Task: estimate the DFT-r2SCAN result for magnesium silicon diphosphide (space group Pna2₁).
Answer: largest Pockels coefficient 1.50 pm/V, largest n3r 32.6 pm/V and largest n3r over the permittivity along the field 3.16 pm/V

Task: estimate the DFT-r2SCAN result for YIn(PO4)2 (space group I-4m2).
Answer: largest Pockels coefficient 0.40 pm/V, largest n3r 2.34 pm/V and largest n3r over the permittivity along the field 0.26 pm/V

Task: estimate the r2SCAN and r2SCAN+rVV10 result for AgAl₅Se₈ (space group P4̄2m).
Answer: largest Pockels coefficient 1.61 pm/V, largest n3r 21.6 pm/V and largest n3r over the permittivity along the field 2.70 pm/V

Q: What does DFT-r2SCAN give for Bi₆HfO₈(PO₄)₂ (space group C2)?
A: The largest Pockels coefficient is 4.36 pm/V, the largest n3r is 45.5 pm/V and the largest n3r over the permittivity along the field is 1.18 pm/V.